First-principles data

Compound  Functional  Remark  Result
gas-phase ion-pair formation e⁻ + BCl2(OEt) → BCl(OEt)⁺ + Cl⁻ + e⁻  PBE0-D3(BJ)//ωB97X-D3(BJ)  not checked against measurements  thermochemical threshold Eth(0 K) 8.05 eV
the reaction AlClF* → AlCl* + F* on Al/Ir-terminated IrAl(110)  harmonic transition-state theory on RPBE//rev-vdW-DF2  -  lg(k_fwd/s⁻¹) at 200 °C 1.7; lg(k_fwd/s⁻¹) at 300 °C 3.7; lg(k_fwd/s⁻¹) at 400 °C 5.1; lg(k_rev/s⁻¹) at 300 °C, site-normalised, unit coverages 9.2